Computed values

a-SiCN:H (39 at.% H, Si$_{36}$N$_{22}$C$_{28}$H$_{54}$), reaction Si-CH3 + HCl → Si-Cl + CH4 of one molecule with one Si-CH3 bond, site-averaged over 3 representative bonds; r2SCAN+rVV10 (remark: this method missed its lab check on reaction energies; the glass is a bond-switching model; many such bonds gave no path); net reaction energy (zero at infinitely separated molecule and glass, byproduct evolved as free gas, exothermic negative): -1.28 eV
the reaction NH3* → NH2* + H* on Mo(110) precovered with 12.5 NH per nm², 1.12 nm² cell; RPBE//rev-vdW-DF2 (remark: not checked against measurements); energy of reaction with all species adsorbed separately: -0.24 eV
reaction Mo(N(CH3)2)4* → Mo(N(CH3)2)3* + N(CH3)2* on Mo/N-terminated β-Mo2N(001); optB88-vdW//rev-vdW-DF2 (remark: this method puts whole depositions too far uphill); energy of reaction with all species adsorbed separately: -1.52 eV
elementary step HCN* → CH* + N* on the Al-terminated (110) surface of γ-TiAl; rev-vdW-DF2 (remark: not checked against measurements); energy of reaction with all species adsorbed separately: -1.24 eV
a-SiO$_{2}$ (4.1 OH/nm²), reaction Mo(CO)6 → Mo(CO)5* + CO at a full inhibitor layer of 2,2,6,6-tetramethyl-3,5-heptanedione (enol) (bound by Hthd + OH* → C11H19O2* + H2O; 1.4 per nm²), less one molecule per cell,, supercell area of 1.45 nm²; rev-vdW-DF2//r2SCAN+rVV10 (remark: not checked against measurements; one patch of a glass that a learned potential made; the slab has a lower form); ΔE, separated reactants → adsorbed products: 0.13 eV; overall reaction energy, separated reactants to separated products: 0.39 eV
W–O bond cleavage in adsorbed WO on W(110), leaving W* and O*; rev-vdW-DF2 (remark: this method puts whole depositions too far uphill); energy of reaction with all species adsorbed separately: -0.54 eV
amorphous Si$_{2}$N$_{2}$O surface with 1.7 NH$_{2}$/nm², 3.4 OH/nm² and 3.4 NH/nm², etch step (*NH)2(*O)SiF + H2O(g) → (*NH)(*O)SiF(OH) + *NH2 (H2O breaking the Si-N back bond), 1.18 nm² cell, at the silicon atom that initially has bonds of 1.59 Å to fluorine, 1.64 Å to oxygen and 1.69 and 1.71 Å to nitrogen and loses the 1.71 Å bond; rev-vdW-DF2//r2SCAN+rVV10 (remark: not checked against measurements; its edge-sharing tetrahedra may be unusually reactive; one patch of a glass that a learned potential made; one site of one small amorphous model; the surface is metastable, as it has a lower form); energy of reaction (infinitely separated reactants to product): -0.90 eV
the reaction SiClF* → SiF* + Cl* on Ni/Si-terminated NiSi(010) (axes b < a < c); RPBE//rev-vdW-DF2 (remark: not checked against measurements); energy of reaction with all species adsorbed separately: -0.35 eV
a-InGaZnO$_{4}$ with 6.9 OH/nm², etch step HBr(g) → Br (held as an anion, near the surface but with no covalent bond to it) + H (on 1 O) (HBr splitting its H-Br bond, starting over Ga and O), cell area 1.16 nm²; RPBE//r2SCAN+rVV10 (remark: not checked against measurements; one patch of a glass that a learned potential made; the surface is metastable, as it has a lower form); product energy with respect to the separated reactants: -0.53 eV
Co (0001), bare, reaction [C6H5N]H* + HfCl4 → [C6H5N]HfCl3* + HCl at a full inhibitor layer of aniline (bound by aniline → C6H6N* + ½ H2; 2.0 per nm²), supercell area of 1.47 nm²; r2SCAN+rVV10 (remark: not checked against measurements; the separated products may be too high); overall reaction energy, separated reactants to separated products: -0.37 eV
Ru (0001), bare, reaction Hf(NMe2)4 → C8H23HfN4* + H* (by C-H scission; Hf(NMe2)4 = tetrakis(dimethylamido)hafnium) at a full inhibitor layer of acetic acid (bound by AcOH → C2H3O2* + ½ H2; 7.6 per nm²), supercell area of 1.57 nm²; r2SCAN+rVV10 (remark: not checked against measurements; a product has no bond to the surface, and might desorb; the inhibitors move aside, over an unknown barrier); ΔE, separated reactants → adsorbed products: 0.97 eV
dissociation of adsorbed CH$_{2}$N into HCN* and H* on Si-terminated TaSi$_{2}$(10$\bar{1}$2); optB88-vdW//rev-vdW-DF2 (remark: not checked against measurements; the surface itself rearranges); energy of reaction with all species adsorbed separately: 0.33 eV
the reaction Sc(C2H5)I2* → Sc(C2H4)I2* + H* on Al/Sc-terminated Al3Sc(111); optB88-vdW//rev-vdW-DF2 (remark: this method puts whole depositions too far uphill); energy of reaction with all species adsorbed separately: 0.11 eV
a-Si$_{3}$N$_{4}$ with 4.3 NH$_{2}$/nm² and 4.3 NH/nm², reaction PH3 → PH2* + H* (with the H going to the surface's N, opening one of the surface's Si-N bonds), supercell area of 1.16 nm²; rev-vdW-DF2//r2SCAN+rVV10 (remark: not checked against measurements; its edge-sharing tetrahedra may be unusually reactive; one patch of a glass that a learned potential made; the slab has a lower form); reaction energy from the separated reactants to the adsorbed products, with the surface annealed: -0.01 eV
the reaction CHOH* → CH* + OH* on Si-terminated NiSi2(111); RPBE//rev-vdW-DF2 (remark: not checked against measurements); energy of reaction with all species adsorbed separately: -1.22 eV
otherwise hydrogen-terminated Si(110) surface, reaction SiHCl(g) → SiHCl* (addition to dangling bonds; the Si atom bridges the two sites) at two bonded surface atoms (bare Si and bare Si), surface supercell of 1.25 nm²; r2SCAN+rVV10 (remark: not checked against measurements); E$_{rxn}$ (product vs. separated reactants): -3.09 eV
SiBrI(a) → SiI(a) + Br(a) on the Si-terminated (111) face of TiSi$_{2}$, Strukturbericht C54; RPBE//rev-vdW-DF2 (remark: not checked against measurements); energy of reaction with all species adsorbed separately: 0.05 eV
detachment of one carbon atom from a C4* star to form CCC* and C* on Rh(111), star-C4: three bare carbon atoms around a fourth; r2SCAN+rVV10//rev-vdW-DF2 (remark: not checked against measurements; the slab's lower magnetic state isn't used); energy of reaction with all species adsorbed separately: -0.89 eV
Ta(NH$_{2}$)Br$_{2}$* dissociation to Ta(NH)Br$_{2}$* + H* over ε-TaN(10$\bar{1}$1) with N termination; r2SCAN+rVV10//rev-vdW-DF2 (remark: this method puts whole depositions too far uphill); energy of reaction with all species adsorbed separately: -1.52 eV
glassy SiO_x at x = 1.75 (Si$_{40}$O$_{70}$ structural model), reaction Si-Si + HF → Si-F + H-Si of one molecule with one Si-Si bond, one 2.37 Å bond screened for low saddle-point energy, nearest neighbours 3 O plus 1 Si for the attacked Si and 3 O plus 1 Si for the leaving Si, whose remaining bonds lie 107°, 110° and 112° from this one; PBE0-D3(BJ) on r2SCAN+rVV10 geometries (remark: the same calculation in r2SCAN+rVV10 missed its lab check on reaction energies; the glass is a bond-switching model); overall reaction energy from the free gas molecule and guest-free glass to the product (negative if downhill): -1.40 eV
dissociation of adsorbed CH$_{3}$CH$_{2}$CH$_{2}$CH$_{2}$ into CH$_{3}$CH$_{2}$CH$_{2}$CH* and H* on Si-terminated t-WSi$_{2}$(112) (tetragonal); r2SCAN+rVV10//rev-vdW-DF2 (remark: not checked against measurements); energy of reaction with all species adsorbed separately: 0.36 eV
pristine TiN(100), reaction Ru(EtCp)(dmpd) → Ru(EtCp)* + dmpd* (Ru(EtCp)(dmpd) = (2,4-dimethylpentadienyl)(ethylcyclopentadienyl)ruthenium) at a full inhibitor layer of acetic acid (bound by AcOH → C2H3O2* + ½ H2; 5.6 per nm²), less one molecule per cell,, supercell area of 1.78 nm²; r2SCAN+rVV10 (remark: not checked against measurements; a product has no bond to the surface, and might desorb); ΔE, separated reactants → adsorbed products: 0.48 eV
Ir(CH$_{2}$CHCH$_{2}$)$_{3}$* + H* → Ir(CH$_{2}$CHCH$_{2}$)$_{2}$* + CH$_{3}$CHCH$_{2}$* step on the (110) surface of IrAl with mixed Al/Ir termination; rev-vdW-DF2 (remark: this method puts whole depositions too far uphill; a bond is so stretched that an adsorbate may be little more than its pieces); energy of reaction with all species adsorbed separately: -2.51 eV
scission of H$_{2}$O* into OH* and H* on Si-terminated MnP-type RhSi(011) (cell axes ordered b < a < c); rev-vdW-DF2 (remark: not checked against measurements); energy of reaction with all species adsorbed separately: -0.85 eV